compound, space group, method, colour parameter L*, a* coordinate in CIELAB color space, "CIELAB b* (+ yellow, − blue)", chroma C*
PtGe₂ (platinum digermanide), P2₁/c, r2SCAN, 73, 3, -1, 3
Zr2IrPd, Amm2, r2SCAN, 77, 2, 2, 3
Hf₄Ir₂In₅, P2/m, r2SCAN, 78, 0.00, 2, 3
Sc₂RuZn₃, P6₃/mmc, r2SCAN, 80, 0.00, 1, 1
Mg2Rh5SiB2, P4/mbm, r2SCAN, 74, -2, 6, 6
LaPdAu, P6̄2m, r2SCAN, 71, 6, 2, 6
ordered Sc₂Te₂.₅Se₀.₅, C2/m, r2SCAN+rVV10, 71, -3, 12, 12
RbCr4O8, I4/m, r2SCAN+U, 39, -4, -9, 10